Q: What does transition-state theory on HSE06-D3(BJ)//r2SCAN+rVV10 give for the reaction O-H* + CoCp2 → O-Co(C5H5)* + CpH (CoCp2 = bis(cyclopentadienyl)cobalt) at a full inhibitor layer of (dimethylamino)trimethylsilane (bound by SiMe3(NMe2) + H* → SiC3H9* + C2H7N; 2.8 per nm²) on amorphous SiO$_2$ with 4.1×10¹⁴ OH/cm² (1.45 nm² cell, gas at 10 Pa) (remark: not checked against measurements; a higher saddle may lie on the way; a spectator ligand has slipped on or left its metal; from a constrained structure, not a true saddle; one patch of a glass that a learned potential made; the slab has a lower form; with estimated vibrations)?
A: The log10 of the net rate per site in s⁻¹, ignoring competing reactions (150 °C) is -34.6, the log10 of the net rate per site in s⁻¹, ignoring competing reactions (250 °C) is -28.2 and the log10 of the net rate per site in s⁻¹, ignoring competing reactions (350 °C) is -23.8.

Q: What does transition-state theory on r2SCAN+rVV10 give for the reaction [C2H3O2]* + Hf(OtBu)4 → OtBu* + [C2H3O2]Hf(OtBu)3 (Hf(OtBu)4 = tetrakis(tert-butoxo)hafnium) at a full inhibitor layer of acetic acid (bound by AcOH + NH2* → C2H3O2* + NH3; 4.3 per nm²) on a-Si$_3$N$_4$ with 4.3 NH$_2$/nm² and 4.3 NH/nm² (1.16 nm² cell, gas at 10 Pa) (remark: not checked against measurements; a higher saddle may lie on the way; crowded by its periodic images; from a constrained structure, not a true saddle; its edge-sharing tetrahedra may be unusually reactive; one patch of a glass that a learned potential made; the slab has a lower form; with estimated vibrations)?
A: The log10 of the net rate per site in s⁻¹, ignoring competing reactions (150 °C) is -28.1, the log10 of the net rate per site in s⁻¹, ignoring competing reactions (250 °C) is -24.1 and the log10 of the net rate per site in s⁻¹, ignoring competing reactions (350 °C) is -21.3.

Task: estimate the transition-state theory on r2SCAN+rVV10 result for the reaction [C4H9S]* + Hf(NMe2)4 → NMe2* + [C4H9S]Hf(NMe2)3 (Hf(NMe2)4 = tetrakis(dimethylamido)hafnium) at a full inhibitor layer of butanethiol (bound by BuSH → C4H9S* + ½ H2; 5.7 per nm²), less one molecule per cell, on clean ruthenium (0001) surface (1.57 nm² cell, gas at 10 Pa) (remark: not checked against measurements; from a constrained structure, not a true saddle; the final products' energy is unknown; with estimated vibrations).
Answer: log10 of the net rate per site in s⁻¹, ignoring competing reactions (150 °C) -49.8, log10 of the net rate per site in s⁻¹, ignoring competing reactions (250 °C) -41.5 and log10 of the net rate per site in s⁻¹, ignoring competing reactions (350 °C) -35.9

Task: estimate the transition-state theory on rev-vdW-DF2//r2SCAN+rVV10 result for the reaction Hf(NMe2)4 → C8H23HfN4* + H* (by C-H scission; Hf(NMe2)4 = tetrakis(dimethylamido)hafnium) at a full inhibitor layer of 1,2,4-triazole (bound by triazole → C2H3N3*; 2.7 per nm²) on clean tungsten (110) surface (1.48 nm² cell, gas at 10 Pa) (remark: not checked against measurements; assumes that the H is carried off; with estimated vibrations).
Answer: log10 of the net rate per site in s⁻¹, ignoring competing reactions (150 °C) 4.1, log10 of the net rate per site in s⁻¹, ignoring competing reactions (250 °C) 2.7 and log10 of the net rate per site in s⁻¹, ignoring competing reactions (350 °C) 1.2

Q: What does transition-state theory on r2SCAN+rVV10 give for the reaction O-H* + MoO2Cl2 → O-MoO2Cl* + HCl at a full inhibitor layer of butyltrihydroxysilane (bound by Si(nBu)(OH)3 + OH* → SiC4H11O3* + H2O; 3.6 per nm²) on amorphous Al$_2$O$_3$ with 7.2×10¹⁴ OH/cm² (1.11 nm² cell, gas at 10 Pa) (remark: not checked against measurements; from a constrained structure, not a true saddle; one patch of a glass that a learned potential made; the separated products may be too high; the slab has a lower form; with estimated vibrations)?
A: The log10 of the net rate per site in s⁻¹, ignoring competing reactions (250 °C) is -2.8, the log10 of the net rate per site in s⁻¹, ignoring competing reactions (400 °C) is -2.2 and the log10 of the net rate per site in s⁻¹, ignoring competing reactions (550 °C) is -1.8.